DFT results

crystal; symmetry; functional; onset of opposite-spin states below the top of the valence band [eV]; absolute difference between majority- and minority-spin CBM energies [eV]
Ba2 F11 Ti2; P3_221, trigonal; r²SCAN+U; 4.17; 1.34
C7H14CuN4S2; P2_1, monoclinic; r²SCAN+rVV10; 0.15; 2.97
Br4 Tl1 U1; C2/c, monoclinic; r²SCAN+U; 1.44; 1.20
YO2; P-1; DFT (r2SCAN); 0.15; 4.21